Relaxed structures from a DFT study of Al(hfac)(CH3) adsorbed on Rh(100)

They can include metastable forms and reference structures, such as a clean host or a free molecule. Learned potentials proposed many of the starting structures, and made any amorphous part.

A slab (AlC6F6H4O2Rh125), relaxed in rev-vdW-DF2 with the first 75 atoms held:
144
Lattice="13.4753 0 0 0 13.4753 0 0 0 25" pbc="T T F"
Rh 0 0 6
Rh 2.695 0 6
Rh 5.39 0 6
Rh 8.085 0 6
Rh 10.78 0 6
Rh 0 2.695 6
Rh 2.695 2.695 6
Rh 5.39 2.695 6
Rh 8.085 2.695 6
Rh 10.78 2.695 6
Rh 0 5.39 6
Rh 2.695 5.39 6
Rh 5.39 5.39 6
Rh 8.085 5.39 6
Rh 10.78 5.39 6
Rh 0 8.085 6
Rh 2.695 8.085 6
Rh 5.39 8.085 6
Rh 8.085 8.085 6
Rh 10.78 8.085 6
Rh 0 10.78 6
Rh 2.695 10.78 6
Rh 5.39 10.78 6
Rh 8.085 10.78 6
Rh 10.78 10.78 6
Rh 1.348 1.348 7.906
Rh 4.043 1.348 7.906
Rh 6.738 1.348 7.906
Rh 9.433 1.348 7.906
Rh 12.128 1.348 7.906
Rh 1.348 4.043 7.906
Rh 4.043 4.043 7.906
Rh 6.738 4.043 7.906
Rh 9.433 4.043 7.906
Rh 12.128 4.043 7.906
Rh 1.348 6.738 7.906
Rh 4.043 6.738 7.906
Rh 6.738 6.738 7.906
Rh 9.433 6.738 7.906
Rh 12.128 6.738 7.906
Rh 1.348 9.433 7.906
Rh 4.043 9.433 7.906
Rh 6.738 9.433 7.906
Rh 9.433 9.433 7.906
Rh 12.128 9.433 7.906
Rh 1.348 12.128 7.906
Rh 4.043 12.128 7.906
Rh 6.738 12.128 7.906
Rh 9.433 12.128 7.906
Rh 12.128 12.128 7.906
Rh 0 0 9.811
Rh 2.695 0 9.811
Rh 5.39 0 9.811
Rh 8.085 0 9.811
Rh 10.78 0 9.811
Rh 0 2.695 9.811
Rh 2.695 2.695 9.811
Rh 5.39 2.695 9.811
Rh 8.085 2.695 9.811
Rh 10.78 2.695 9.811
Rh 0 5.39 9.811
Rh 2.695 5.39 9.811
Rh 5.39 5.39 9.811
Rh 8.085 5.39 9.811
Rh 10.78 5.39 9.811
Rh 0 8.085 9.811
Rh 2.695 8.085 9.811
Rh 5.39 8.085 9.811
Rh 8.085 8.085 9.811
Rh 10.78 8.085 9.811
Rh 0 10.78 9.811
Rh 2.695 10.78 9.811
Rh 5.39 10.78 9.811
Rh 8.085 10.78 9.811
Rh 10.78 10.78 9.811
Rh 4.04 1.348 11.727
Rh 6.738 1.348 11.73
Rh 12.14 1.341 11.724
Rh 1.337 1.362 11.744
Rh 9.438 1.36 11.733
Rh 4.039 4.043 11.726
Rh 6.74 4.043 11.729
Rh 9.445 4.043 11.749
Rh 12.127 4.043 11.745
Rh 1.336 6.724 11.745
Rh 4.04 6.737 11.727
Rh 6.738 6.737 11.73
Rh 9.438 6.725 11.733
Rh 12.14 6.744 11.724
Rh 1.349 9.429 11.727
Rh 4.042 9.433 11.729
Rh 6.735 9.432 11.73
Rh 9.426 9.433 11.72
Rh 12.128 9.436 11.72
Rh 1.349 12.132 11.727
Rh 4.042 12.128 11.729
Rh 6.735 12.128 11.73
Rh 9.426 12.127 11.72
Rh 12.128 12.125 11.72
Rh 1.337 4.043 11.754
Rh 10.77 8.117 13.534
Rh 10.77 13.444 13.534
Rh 2.698 0 13.554
Rh 5.389 0.003 13.556
Rh 8.081 0.001 13.556
Rh 10.736 2.63 13.609
Rh 2.709 2.692 13.554
Rh 5.387 2.697 13.558
Rh 8.073 2.7 13.572
Rh 2.709 5.393 13.554
Rh 5.386 5.388 13.558
Rh 8.073 5.385 13.571
Rh 10.736 5.456 13.609
Rh 0.001 8.107 13.55
Rh 2.698 8.085 13.554
Rh 5.389 8.082 13.556
Rh 8.081 8.084 13.555
Rh -0.001 10.78 13.553
Rh 2.691 10.78 13.555
Rh 5.389 10.78 13.557
Rh 8.087 10.78 13.555
Rh 10.78 10.78 13.551
Rh 0.001 13.454 13.55
Rh 13.468 2.662 13.69
Rh 13.468 5.424 13.692
C 12.716 2.754 15.649
C 13.391 4.045 15.629
C 12.714 5.334 15.65
O 11.334 2.685 15.691
Al 10.067 4.042 15.674
O 11.332 5.402 15.692
H 0.93 4.045 16.034
F 12.856 0.47 16.369
F 12.85 7.618 16.37
F 1.165 1.714 16.631
C 13.287 1.729 16.63
F 1.162 6.378 16.63
C 13.284 6.36 16.63
H 8.138 3.167 17.102
H 8.175 4.946 17.13
C 8.802 4.042 17.151
F 12.887 2.026 17.894
F 12.886 6.061 17.895
H 9.348 4.016 18.107

A slab (AlC6F6H4O2Rh125), relaxed in rev-vdW-DF2 with the first 75 atoms held:
144
Lattice="13.4753 0 0 0 13.4753 0 0 0 25" pbc="T T F"
Rh 0 0 6
Rh 2.695 0 6
Rh 5.39 0 6
Rh 8.085 0 6
Rh 10.78 0 6
Rh 0 2.695 6
Rh 2.695 2.695 6
Rh 5.39 2.695 6
Rh 8.085 2.695 6
Rh 10.78 2.695 6
Rh 0 5.39 6
Rh 2.695 5.39 6
Rh 5.39 5.39 6
Rh 8.085 5.39 6
Rh 10.78 5.39 6
Rh 0 8.085 6
Rh 2.695 8.085 6
Rh 5.39 8.085 6
Rh 8.085 8.085 6
Rh 10.78 8.085 6
Rh 0 10.78 6
Rh 2.695 10.78 6
Rh 5.39 10.78 6
Rh 8.085 10.78 6
Rh 10.78 10.78 6
Rh 1.348 1.348 7.906
Rh 4.043 1.348 7.906
Rh 6.738 1.348 7.906
Rh 9.433 1.348 7.906
Rh 12.128 1.348 7.906
Rh 1.348 4.043 7.906
Rh 4.043 4.043 7.906
Rh 6.738 4.043 7.906
Rh 9.433 4.043 7.906
Rh 12.128 4.043 7.906
Rh 1.348 6.738 7.906
Rh 4.043 6.738 7.906
Rh 6.738 6.738 7.906
Rh 9.433 6.738 7.906
Rh 12.128 6.738 7.906
Rh 1.348 9.433 7.906
Rh 4.043 9.433 7.906
Rh 6.738 9.433 7.906
Rh 9.433 9.433 7.906
Rh 12.128 9.433 7.906
Rh 1.348 12.128 7.906
Rh 4.043 12.128 7.906
Rh 6.738 12.128 7.906
Rh 9.433 12.128 7.906
Rh 12.128 12.128 7.906
Rh 0 0 9.811
Rh 2.695 0 9.811
Rh 5.39 0 9.811
Rh 8.085 0 9.811
Rh 10.78 0 9.811
Rh 0 2.695 9.811
Rh 2.695 2.695 9.811
Rh 5.39 2.695 9.811
Rh 8.085 2.695 9.811
Rh 10.78 2.695 9.811
Rh 0 5.39 9.811
Rh 2.695 5.39 9.811
Rh 5.39 5.39 9.811
Rh 8.085 5.39 9.811
Rh 10.78 5.39 9.811
Rh 0 8.085 9.811
Rh 2.695 8.085 9.811
Rh 5.39 8.085 9.811
Rh 8.085 8.085 9.811
Rh 10.78 8.085 9.811
Rh 0 10.78 9.811
Rh 2.695 10.78 9.811
Rh 5.39 10.78 9.811
Rh 8.085 10.78 9.811
Rh 10.78 10.78 9.811
Rh 1.348 1.347 11.73
Rh 4.048 1.335 11.733
Rh 9.422 1.334 11.744
Rh 12.126 1.347 11.727
Rh 6.75 1.354 11.724
Rh 1.345 4.042 11.73
Rh 4.036 4.043 11.72
Rh 6.738 4.045 11.72
Rh 9.434 4.039 11.727
Rh 12.128 4.043 11.729
Rh 1.345 6.738 11.73
Rh 4.036 6.737 11.72
Rh 6.738 6.735 11.72
Rh 9.434 6.742 11.727
Rh 12.127 6.737 11.729
Rh 1.348 9.434 11.73
Rh 4.048 9.445 11.733
Rh 6.75 9.427 11.724
Rh 9.421 9.447 11.745
Rh 12.125 9.433 11.727
Rh 1.349 12.128 11.729
Rh 4.055 12.128 11.749
Rh 6.737 12.127 11.745
Rh 12.124 12.128 11.726
Rh 9.422 12.128 11.753
Rh 5.38 2.726 13.534
Rh 5.38 8.054 13.534
Rh 10.794 0.003 13.554
Rh 5.346 0.065 13.609
Rh 2.691 2.694 13.556
Rh 8.087 2.716 13.55
Rh 10.783 2.695 13.554
Rh 13.474 2.692 13.556
Rh -0.001 5.39 13.556
Rh 2.697 5.39 13.555
Rh 5.389 5.39 13.551
Rh 8.084 5.39 13.553
Rh 10.776 5.39 13.555
Rh 2.69 8.086 13.556
Rh 8.086 8.064 13.55
Rh 10.783 8.085 13.554
Rh 13.474 8.088 13.556
Rh 5.345 10.715 13.609
Rh 2.683 10.786 13.572
Rh 10.793 10.778 13.555
Rh 13.472 10.782 13.558
Rh 2.683 13.47 13.572
Rh 13.472 13.474 13.558
Rh 8.078 0.033 13.689
Rh 8.078 10.746 13.693
C 8.001 12.121 15.63
C 7.328 13.413 15.648
O 5.947 0.009 15.691
O 5.94 10.767 15.692
C 7.322 10.834 15.652
Al 4.677 12.129 15.675
H 9.015 12.12 16.034
F 7.468 2.222 16.368
F 7.455 8.548 16.369
C 7.901 0.963 16.628
F 9.254 0.978 16.626
C 7.891 9.805 16.63
F 9.244 9.786 16.631
H 2.73 11.284 17.1
H 2.809 13.061 17.14
C 3.414 12.143 17.154
F 7.504 0.665 17.892
F 7.492 10.103 17.895
H 3.962 12.097 18.108

A slab (AlC6F6H4O2Rh125), relaxed in rev-vdW-DF2 with the first 75 atoms held:
144
Lattice="13.4753 0 0 0 13.4753 0 0 0 25" pbc="T T F"
Rh 0 0 6
Rh 2.695 0 6
Rh 5.39 0 6
Rh 8.085 0 6
Rh 10.78 0 6
Rh 0 2.695 6
Rh 2.695 2.695 6
Rh 5.39 2.695 6
Rh 8.085 2.695 6
Rh 10.78 2.695 6
Rh 0 5.39 6
Rh 2.695 5.39 6
Rh 5.39 5.39 6
Rh 8.085 5.39 6
Rh 10.78 5.39 6
Rh 0 8.085 6
Rh 2.695 8.085 6
Rh 5.39 8.085 6
Rh 8.085 8.085 6
Rh 10.78 8.085 6
Rh 0 10.78 6
Rh 2.695 10.78 6
Rh 5.39 10.78 6
Rh 8.085 10.78 6
Rh 10.78 10.78 6
Rh 1.348 1.348 7.906
Rh 4.043 1.348 7.906
Rh 6.738 1.348 7.906
Rh 9.433 1.348 7.906
Rh 12.128 1.348 7.906
Rh 1.348 4.043 7.906
Rh 4.043 4.043 7.906
Rh 6.738 4.043 7.906
Rh 9.433 4.043 7.906
Rh 12.128 4.043 7.906
Rh 1.348 6.738 7.906
Rh 4.043 6.738 7.906
Rh 6.738 6.738 7.906
Rh 9.433 6.738 7.906
Rh 12.128 6.738 7.906
Rh 1.348 9.433 7.906
Rh 4.043 9.433 7.906
Rh 6.738 9.433 7.906
Rh 9.433 9.433 7.906
Rh 12.128 9.433 7.906
Rh 1.348 12.128 7.906
Rh 4.043 12.128 7.906
Rh 6.738 12.128 7.906
Rh 9.433 12.128 7.906
Rh 12.128 12.128 7.906
Rh 0 0 9.811
Rh 2.695 0 9.811
Rh 5.39 0 9.811
Rh 8.085 0 9.811
Rh 10.78 0 9.811
Rh 0 2.695 9.811
Rh 2.695 2.695 9.811
Rh 5.39 2.695 9.811
Rh 8.085 2.695 9.811
Rh 10.78 2.695 9.811
Rh 0 5.39 9.811
Rh 2.695 5.39 9.811
Rh 5.39 5.39 9.811
Rh 8.085 5.39 9.811
Rh 10.78 5.39 9.811
Rh 0 8.085 9.811
Rh 2.695 8.085 9.811
Rh 5.39 8.085 9.811
Rh 8.085 8.085 9.811
Rh 10.78 8.085 9.811
Rh 0 10.78 9.811
Rh 2.695 10.78 9.811
Rh 5.39 10.78 9.811
Rh 8.085 10.78 9.811
Rh 10.78 10.78 9.811
Rh 1.347 1.345 11.73
Rh 4.043 1.345 11.73
Rh 6.738 1.348 11.73
Rh 9.433 1.349 11.729
Rh 12.127 1.348 11.73
Rh 1.348 4.036 11.72
Rh 4.042 4.036 11.72
Rh 6.75 4.048 11.733
Rh 12.115 4.048 11.733
Rh 9.433 4.055 11.749
Rh 1.35 6.738 11.72
Rh 4.04 6.738 11.72
Rh 6.731 6.75 11.724
Rh 9.433 6.737 11.745
Rh 12.134 6.75 11.724
Rh 1.343 9.434 11.727
Rh 4.047 9.434 11.727
Rh 6.752 9.422 11.744
Rh 12.114 9.422 11.744
Rh 1.348 12.128 11.729
Rh 4.042 12.128 11.729
Rh 6.738 12.126 11.727
Rh 9.433 12.124 11.726
Rh 12.127 12.126 11.727
Rh 9.433 9.422 11.753
Rh 0.031 5.38 13.534
Rh 5.359 5.38 13.534
Rh 2.695 -0.001 13.556
Rh -0.001 2.691 13.555
Rh 2.695 2.697 13.555
Rh 5.391 2.691 13.556
Rh 8.09 2.683 13.572
Rh 10.775 2.683 13.572
Rh 8.02 5.346 13.609
Rh 10.846 5.346 13.609
Rh 2.695 5.389 13.551
Rh 0.021 8.086 13.55
Rh 2.695 8.084 13.553
Rh 5.369 8.087 13.55
Rh 0 10.783 13.554
Rh 2.695 10.776 13.555
Rh 5.39 10.783 13.554
Rh 8.083 10.794 13.554
Rh 10.783 10.794 13.554
Rh 5.393 13.474 13.556
Rh 8.087 13.472 13.558
Rh 10.778 13.472 13.558
Rh 13.472 13.474 13.556
Rh 8.051 8.078 13.691
Rh 10.814 8.078 13.691
C 8.142 7.325 15.649
C 10.722 7.326 15.649
C 9.432 8.001 15.629
Al 9.433 4.678 15.675
O 8.074 5.944 15.691
O 10.791 5.944 15.692
H 9.432 9.015 16.034
F 5.858 7.462 16.37
F 13.006 7.463 16.37
C 7.116 7.896 16.63
C 11.748 7.897 16.629
F 7.1 9.249 16.63
F 11.765 9.25 16.628
H 8.56 2.744 17.098
H 10.338 2.791 17.136
C 9.431 3.412 17.152
F 7.415 7.496 17.894
F 11.45 7.499 17.894
H 9.396 3.959 18.108

A slab (AlC6F6H4O2Rh125), relaxed in rev-vdW-DF2 with the first 75 atoms held:
144
Lattice="13.4753 0 0 0 13.4753 0 0 0 25" pbc="T T F"
Rh 0 0 6
Rh 2.695 0 6
Rh 5.39 0 6
Rh 8.085 0 6
Rh 10.78 0 6
Rh 0 2.695 6
Rh 2.695 2.695 6
Rh 5.39 2.695 6
Rh 8.085 2.695 6
Rh 10.78 2.695 6
Rh 0 5.39 6
Rh 2.695 5.39 6
Rh 5.39 5.39 6
Rh 8.085 5.39 6
Rh 10.78 5.39 6
Rh 0 8.085 6
Rh 2.695 8.085 6
Rh 5.39 8.085 6
Rh 8.085 8.085 6
Rh 10.78 8.085 6
Rh 0 10.78 6
Rh 2.695 10.78 6
Rh 5.39 10.78 6
Rh 8.085 10.78 6
Rh 10.78 10.78 6
Rh 1.348 1.348 7.906
Rh 4.043 1.348 7.906
Rh 6.738 1.348 7.906
Rh 9.433 1.348 7.906
Rh 12.128 1.348 7.906
Rh 1.348 4.043 7.906
Rh 4.043 4.043 7.906
Rh 6.738 4.043 7.906
Rh 9.433 4.043 7.906
Rh 12.128 4.043 7.906
Rh 1.348 6.738 7.906
Rh 4.043 6.738 7.906
Rh 6.738 6.738 7.906
Rh 9.433 6.738 7.906
Rh 12.128 6.738 7.906
Rh 1.348 9.433 7.906
Rh 4.043 9.433 7.906
Rh 6.738 9.433 7.906
Rh 9.433 9.433 7.906
Rh 12.128 9.433 7.906
Rh 1.348 12.128 7.906
Rh 4.043 12.128 7.906
Rh 6.738 12.128 7.906
Rh 9.433 12.128 7.906
Rh 12.128 12.128 7.906
Rh 0 0 9.811
Rh 2.695 0 9.811
Rh 5.39 0 9.811
Rh 8.085 0 9.811
Rh 10.78 0 9.811
Rh 0 2.695 9.811
Rh 2.695 2.695 9.811
Rh 5.39 2.695 9.811
Rh 8.085 2.695 9.811
Rh 10.78 2.695 9.811
Rh 0 5.39 9.811
Rh 2.695 5.39 9.811
Rh 5.39 5.39 9.811
Rh 8.085 5.39 9.811
Rh 10.78 5.39 9.811
Rh 0 8.085 9.811
Rh 2.695 8.085 9.811
Rh 5.39 8.085 9.811
Rh 8.085 8.085 9.811
Rh 10.78 8.085 9.811
Rh 0 10.78 9.811
Rh 2.695 10.78 9.811
Rh 5.39 10.78 9.811
Rh 8.085 10.78 9.811
Rh 10.78 10.78 9.811
Rh 1.352 1.345 11.743
Rh 4.036 1.336 11.742
Rh 6.733 1.35 11.724
Rh 9.435 1.35 11.728
Rh 12.135 1.347 11.741
Rh 1.344 4.043 11.729
Rh 4.041 4.039 11.727
Rh 6.739 4.043 11.73
Rh 9.434 4.044 11.731
Rh 12.131 4.042 11.733
Rh 1.349 6.744 11.73
Rh 4.045 6.739 11.726
Rh 6.741 6.734 11.727
Rh 9.436 6.737 11.733
Rh 12.127 6.738 11.731
Rh 4.043 9.435 11.734
Rh 6.744 9.428 11.719
Rh 9.435 9.424 11.719
Rh 12.14 9.437 11.733
Rh 1.356 12.116 11.73
Rh 6.735 12.133 11.718
Rh 9.426 12.133 11.718
Rh 12.108 12.144 11.705
Rh 1.35 9.443 11.754
Rh 4.023 12.109 11.768
Rh 5.459 10.766 13.545
Rh 8.094 10.78 13.548
Rh 10.744 10.779 13.532
Rh 5.415 0.015 13.553
Rh 8.085 -0.001 13.553
Rh 10.77 0 13.554
Rh -0.001 2.702 13.562
Rh 2.697 2.709 13.558
Rh 5.388 2.698 13.553
Rh 8.085 2.692 13.556
Rh 10.781 2.696 13.555
Rh 0.002 5.395 13.56
Rh 2.696 5.385 13.555
Rh 5.388 5.39 13.554
Rh 8.086 5.391 13.557
Rh 10.785 5.391 13.558
Rh 0.027 8.106 13.595
Rh 2.697 8.059 13.556
Rh 5.395 8.079 13.552
Rh 8.088 8.088 13.556
Rh 10.786 8.083 13.559
Rh 13.391 10.776 13.567
Rh 0 13.445 13.632
Rh 2.65 13.473 13.637
Rh 2.832 10.794 13.741
O 13.415 11.354 15.618
C 0.423 12.662 15.561
C 1.903 12.841 15.59
Al 0.732 9.658 15.703
C 2.805 11.687 15.695
O 2.406 10.396 15.878
H 2.228 0.253 16.151
F 4.636 13.137 16.303
F 5.009 10.979 16.366
C 4.064 11.928 16.538
F 11.822 13.411 16.506
F 0.056 1.303 16.626
C 13.166 13.472 16.636
H 12.653 8.268 17.191
C 0.223 8.602 17.262
H 0.86 7.71 17.358
F 3.716 11.908 17.849
F 13.464 12.987 17.874
H 0.336 9.216 18.169
